[PBE] La2FeAlO6 in R-3, no. 148 (remark: doubtful: it includes the strain energy of another functional's geometry): formation enthalpy = -2.8 eV atom⁻¹
[PBE] DyV8As5 in Pmmn: formation enthalpy = -0.5 eV atom⁻¹
[PBEsol] Au3Ag3Bi2 in Pmm2, no. 25: formation enthalpy = 0.1 eV atom⁻¹
[PBE] TiSiC2 in P3m1, no. 156, P3m1 order with 38% unlike pairs (remark: doubtful: it includes the strain energy of another functional's geometry): formation enthalpy = -0.1 eV atom⁻¹
[PET-OMAD-S+D3(BJ) (machine-learned potential)] Ga2AlN3 in P3m1, no. 156, P3m1 order with 33% unlike pairs: formation enthalpy = -1.0 eV atom⁻¹
[LDA] PbCd5S3Se3 in Cm (remark: doubtful: it includes the strain energy of another functional's geometry): formation enthalpy = -0.5 eV atom⁻¹
[PW91] LaYAl2O6 in P4/mmm, no. 123 (remark: doubtful: it includes the strain energy of another functional's geometry): formation enthalpy = -3.4 eV atom⁻¹
[PBEsol] Ba2OFCl in Cmme, no. 67 (remark: doubtful: it includes the strain energy of another functional's geometry): formation enthalpy = -3.0 eV atom⁻¹
[MACE-MPA-0 (machine-learned potential)] Sc2PbZrO6 in Pmn21: formation enthalpy = -3.1 eV atom⁻¹
[SevenNet-l3i5 (machine-learned potential)] AgAlSb4O12 in P2/m, no. 10: formation enthalpy = -1.4 eV atom⁻¹
[PET-OMAD-S (machine-learned potential)] A15 Nb3Ga: formation enthalpy = -0.2 eV atom⁻¹
[vdW-DF-cx] Pb3Hg2Te5 in C2/m, no. 12: formation enthalpy = -0.3 eV atom⁻¹